Calculated properties

Q: What does hybrid DFT (HSE06) give for a C dangling bond (backed by three Si) near the interface of SiO2 on the polar faces of 4H-SiC (model 4) (1.0 Å into the 4H-SiC from interface 2, the C face, (000-1), of 4H-SiC against SiO2) (remark: one site in one model; one charge is only metastable; this method failed its lab check)?
A: The vertical transition level for charge +1 to 0 above the VBM of 4H-SiC is 0.27 eV, the relaxation energy after the vertical transition from charge +1 to 0 is 0.47 eV and the mass-weighted displacement ΔQ between charge states +1 and 0 is 1.3 amu^½ Å.

Task: estimate the hybrid DFT (HSE06) result for a near-interfacial H_i defect in the Al₂O₃-on-4H-SiC(0001) structure (2.5 Å into the 4H-SiC from interface 1, the Si face, (0001), of 4H-SiC against Al2O3, bonded to 1 C + 1 Si at charge +1, bonded to 3 Si at charge -1) (remark: one site in one model; a metastable level; its depth differs with its charge; this method missed its lab check; includes rebonding).
Answer: vertical transition level for charge 0 to +1 above the VBM of 4H-SiC -0.18 eV, relaxation energy after the vertical transition from charge 0 to +1 2.95 eV and mass-weighted displacement ΔQ between charge states +1 and 0 3.1 amu^½ Å